DFT results

We ran DFT (r2SCAN) on Ca₄Pt₃ (R3̄m) and found that its bare intraband plasma frequency ħω_p is 2.98 eV, its minimum unscreened plasma energy over polarizations is 2.87 eV, its energy of the lowest plasmon mode is 10.33 eV, its negative of the ratio of the real to the imaginary part of the permittivity at 633 nm is 0.01, its solar energy absorption of an opaque layer is 44 % and its fraction of daylight transmitted by a 10-nm-thick film is 26 %.
We ran DFT (r2SCAN) on Sc₂Pd₃Au₄ (C2/m) and found that its bare intraband plasma frequency ħω_p is 4.28 eV, its minimum unscreened plasma energy over polarizations is 4.00 eV, its energy of the lowest plasmon mode is 10.11 eV, its solar energy absorption of an opaque layer is 45 %, its fraction of daylight transmitted by a 10-nm-thick film is 26 % and its width of the energy range where the principal components of Re ε differ in sign is 0.00 eV.
We ran DFT (r2SCAN) on Mg₂PtCu (Pmmm) and found that its bare intraband plasma frequency ħω_p is 7.09 eV, its minimum unscreened plasma energy over polarizations is 6.27 eV, its energy of the lowest plasmon mode is 11.03 eV, its negative of the ratio of the real to the imaginary part of the permittivity at 633 nm is 1.3, its solar energy absorption of an opaque layer is 22 % and its fraction of daylight transmitted by a 10-nm-thick film is 31 %.
We ran DFT (r2SCAN) on GdNiSn (Pnma) and found that its bare intraband plasma frequency ħω_p is 2.87 eV, its minimum unscreened plasma energy over polarizations is 2.16 eV, its energy of the lowest plasmon mode is 14.83 eV, its solar energy absorption of an opaque layer is 51 %, its fraction of daylight transmitted by a 10-nm-thick film is 30 % and its width of the energy range where the principal components of Re ε differ in sign is 0.00 eV.
We ran DFT (r2SCAN) on Ho₂In (P6₃/mmc) and found that its bare intraband plasma frequency ħω_p is 2.97 eV, its minimum unscreened plasma energy over polarizations is 2.67 eV, its energy of the lowest plasmon mode is 13.16 eV, its negative of the ratio of the real to the imaginary part of the permittivity at 633 nm is 0.08, its solar energy absorption of an opaque layer is 47 % and its fraction of daylight transmitted by a 10-nm-thick film is 32 %.
We ran DFT (r2SCAN) on Ba₃Pd₃Zn₈ (Immm) and found that its bare intraband plasma frequency ħω_p is 3.66 eV, its minimum unscreened plasma energy over polarizations is 2.88 eV, its energy of the lowest plasmon mode is 9.71 eV, its negative of the ratio of the real to the imaginary part of the permittivity at 633 nm is 0.63, its solar energy absorption of an opaque layer is 37 % and its fraction of daylight transmitted by a 10-nm-thick film is 37 %.
When Sc4NSe2S (P2/m) is calculated with DFT (r2SCAN), the bare intraband plasma frequency ħω_p is 2.96 eV, the minimum unscreened plasma energy over polarizations is 1.88 eV, the energy of the lowest plasmon mode is 19.15 eV, the solar energy absorption of an opaque layer is 57 %, the fraction of daylight transmitted by a 10-nm-thick film is 54 % and the width of the energy range where the principal components of Re ε differ in sign is 0.00 eV.
We ran DFT (r2SCAN) on Pd8Au2As (P4/mmm) and found that its bare intraband plasma frequency ħω_p is 3.84 eV, its minimum unscreened plasma energy over polarizations is 3.50 eV, its negative of the ratio of the real to the imaginary part of the permittivity at 633 nm is 0.34, its solar energy absorption of an opaque layer is 34 %, its fraction of daylight transmitted by a 10-nm-thick film is 25 % and its width of the energy range where the principal components of Re ε differ in sign is 0.00 eV.
We ran DFT (r2SCAN) on ErRhSn (P6̄2m) and found that its bare intraband plasma frequency ħω_p is 3.41 eV, its minimum unscreened plasma energy over polarizations is 2.91 eV, its energy of the lowest plasmon mode is 15.30 eV, its solar energy absorption of an opaque layer is 50 %, its fraction of daylight transmitted by a 10-nm-thick film is 25 % and its width of the energy range where the principal components of Re ε differ in sign is 0.00 eV.
When LaPdP (P6̄m2) is calculated with DFT (r2SCAN), the bare intraband plasma frequency ħω_p is 2.12 eV, the minimum unscreened plasma energy over polarizations is 1.76 eV, the energy of the lowest plasmon mode is 13.94 eV, the solar energy absorption of an opaque layer is 57 %, the fraction of daylight transmitted by a 10-nm-thick film is 27 % and the width of the energy range where the principal components of Re ε differ in sign is 0.00 eV.
We ran DFT (r2SCAN) on BaPdZnSi₂ (I4̄m2) and found that its bare intraband plasma frequency ħω_p is 4.90 eV, its minimum unscreened plasma energy over polarizations is 4.73 eV, its energy of the lowest plasmon mode is 12.54 eV, its solar energy absorption of an opaque layer is 48 %, its fraction of daylight transmitted by a 10-nm-thick film is 34 % and its width of the energy range where the principal components of Re ε differ in sign is 0.00 eV.
When NbSiSb (P4/nmm) is calculated with DFT (r2SCAN), the bare intraband plasma frequency ħω_p is 2.39 eV, the minimum unscreened plasma energy over polarizations is 2.32 eV, the energy of the lowest plasmon mode is 19.16 eV, the solar energy absorption of an opaque layer is 52 %, the fraction of daylight transmitted by a 10-nm-thick film is 20 % and the width of the energy range where the principal components of Re ε differ in sign is 0.00 eV.
When SrRu₂Ga₅ (Immm) is calculated with DFT (r2SCAN), the bare intraband plasma frequency ħω_p is 3.95 eV, the minimum unscreened plasma energy over polarizations is 3.06 eV, the energy of the lowest plasmon mode is 13.87 eV, the negative of the ratio of the real to the imaginary part of the permittivity at 633 nm is 0.43, the solar energy absorption of an opaque layer is 41 % and the fraction of daylight transmitted by a 10-nm-thick film is 33 %.
When Pd₇AgSb₂ (I4/mmm) is calculated with DFT (r2SCAN), the bare intraband plasma frequency ħω_p is 5.02 eV, the minimum unscreened plasma energy over polarizations is 4.59 eV, the negative of the ratio of the real to the imaginary part of the permittivity at 633 nm is 0.40, the solar energy absorption of an opaque layer is 35 %, the fraction of daylight transmitted by a 10-nm-thick film is 29 % and the width of the energy range where the principal components of Re ε differ in sign is 0.00 eV.
When AcOsSi₂ (P2₁/m) is calculated with DFT (r2SCAN), the bare intraband plasma frequency ħω_p is 3.29 eV, the minimum unscreened plasma energy over polarizations is 2.87 eV, the energy of the lowest plasmon mode is 14.71 eV, the solar energy absorption of an opaque layer is 53 %, the fraction of daylight transmitted by a 10-nm-thick film is 29 % and the width of the energy range where the principal components of Re ε differ in sign is 0.00 eV.
When Sr3Cu2Au4 (C2/m) is calculated with DFT (r2SCAN), the bare intraband plasma frequency ħω_p is 5.02 eV, the minimum unscreened plasma energy over polarizations is 3.93 eV, the energy of the lowest plasmon mode is 7.88 eV, the negative of the ratio of the real to the imaginary part of the permittivity at 633 nm is 0.41, the solar energy absorption of an opaque layer is 43 % and the fraction of daylight transmitted by a 10-nm-thick film is 45 %.